When Hf2TeS6 (C2/m, No. 12) is calculated with r2SCAN with spin–orbit coupling, the bandgap (r2SCAN, SOC included) is 1.36 eV.

We ran r²SCAN on SrCa2Sn4 (C2/c) and found that its closest Sn–Sn contact distance is 2.92 Å, its minimum calcium–tin bond distance d_min is 3.21 Å and its minimum strontium–tin bond distance d_min is 3.41 Å.

We ran r²SCAN on Mg14GaBi (P-6m2, No. 187) and found that its mean atomic volume is 22.4 Å³ per atom.

We ran r²SCAN on Sc4Ir2Pt (R-3m, No. 166) and found that its N(E_F) is 0.50 per eV per atom.

We ran r²SCAN on Mg4In3 (P63/m, No. 176) and found that its number of electrons in occupied 5s states per In atom is 1.5, its barycentre of the filled part of the In 5s band referenced to the Fermi energy is -5.27 eV, its number of electrons in occupied 5p states per In atom is 2.7 and its barycentre of the filled part of the In 5p band referenced to the Fermi energy is -3.08 eV.

We ran r²SCAN on CaY2F8 (Cm, No. 8) and found that its elastic stiffness constant C11 is 177 GPa, its elastic stiffness constant C12 is 41.2 GPa, its elastic stiffness constant C13 is 27.9 GPa, its elastic stiffness constant C22 is 179 GPa, its elastic stiffness constant C23 is 46.4 GPa and its elastic stiffness constant C33 is 134 GPa.

When Hf2ZrGaN (Cmcm, No. 63) is calculated with r²SCAN, the ħω_p is 4.08 eV, the Fermi velocity v_F (rms) is 4.72 ×10⁵ m/s, the ρλ is 14.7 ×10⁻¹⁶ Ω m², the min. plasma freq. is 2.30 eV, the maximum Drude plasma frequency is 5.71 eV and the ρλ along the most favorable axis is 7.99 ×10⁻¹⁶ Ω m².

We ran r²SCAN on NdNi2P2 (I4/mmm, No. 139) and found that its elastic stiffness constant C11 is 272 GPa, its elastic stiffness constant C12 is 73.4 GPa, its elastic stiffness constant C13 is 93.5 GPa, its elastic stiffness constant C33 is 193 GPa, its elastic stiffness constant C44 is 111 GPa and its elastic stiffness constant C66 is 70.3 GPa.

When C17H10AgF5N4O2 (P-1, No. 2) is calculated with r2SCAN with spin–orbit coupling, the valence-band spin splitting is 0.00 meV, the valence-band spin-splitting constant is 0.00 eV Å, the SOC-induced conduction-band spin splitting is 0.00 meV and the spin-splitting parameter α of the conduction band is 0.00 eV Å.

We ran HSE on NiSeO2 (P1, No. 1) and found that its theoretical E_gap is 2.77 eV.

When K5PuO6 (C2/m, No. 12) is calculated with r²SCAN, the electron effective mass m* is 32.00 m₀.

We ran r²SCAN on Y2NiGa7 (P4mm, No. 99) and found that its N(E_F) is 0.24 per eV per atom.

We ran r2SCAN+rVV10 on BaZn3Sb3 (P63/m, No. 176) and found that its mean interband ε″ (800–2500 nm) is 10.

When Bi4SnTe7 (P-3m1) is calculated with r2SCAN+rVV10, the average Bi Bader charge is 0.76 e, the average Sn Bader charge is 0.72 e and the average Te Bader charge is -0.54 e.

We ran r²SCAN on Mg5NiAg4 (P4/mmm) and found that its bulk modulus B_0 is 75 GPa.

When Cs2TlBiO4 (I-4, No. 82) is calculated with r2SCAN shifted to the HSE06 gap, the theoretical E_onset − E_g is 0.46 eV, the E_onset (direct absorption, α = 10/μm) is 2.19 eV, the direct absorption coefficient at 589 nm is 0.00 per μm and the ideal solar cell efficiency η (thickness L = 0.5 μm, direct absorption) is 14.1 %.